DFT results

We ran PET-OMat-S (machine-learned potential) on V2Co3Al [P4/mmm] and found that its compression modulus is 181 GPa.
When the Ba-Ca-Mg compound BaCaMg [I4mm, No. 107] is calculated with PET-OMAD-S (machine-learned potential), the compression modulus is 16 GPa.
When CsRb2GaF6 [P-1] is calculated with DFT (PBEsol), the compression modulus is 32 GPa.
We ran DFT (PBEsol) on CrPt5 [P-62m] (remark: not the ground state) and found that its compression modulus is 260 GPa.
We ran PET-OMat-S (machine-learned potential) on the scandium gallium nitride ScGa5N6 [P-4m2, No. 115] and found that its compression modulus is 158 GPa.
When SnSi3C2Ge2 [Pmm2] is calculated with SevenNet-0 (machine-learned potential) (remark: doubtful: it relaxed to a cell whose proportions differ from the given one's by over 8%), the compression modulus is 92 GPa.
We ran MACE-MPA-0 (machine-learned potential) on AgTlSTe [I2_12_12_1, No. 24] and found that its compression modulus is 35 GPa.
We ran DFT (r2SCAN) on the lithium lutetium niobium oxide LiLu2NbO6 [R3, No. 146] and found that its compression modulus is 79 GPa.
When Ca2La2CuAgP4 [Cm, No. 8] is calculated with MACE-MPA-0 (machine-learned potential), the compression modulus is 49 GPa.
We ran DFT (PBEsol) on the calcium aluminum selenide Ca2Al2Se5 [Ima2, No. 46] and found that its compression modulus is 52 GPa.
We ran rVV10 on Sn3TeS3Se2 [P3m1] and found that its compression modulus is 34 GPa.
When LiIrAs2O6 [R3, No. 146] is calculated with DFT (PBEsol), the compression modulus is 37 GPa.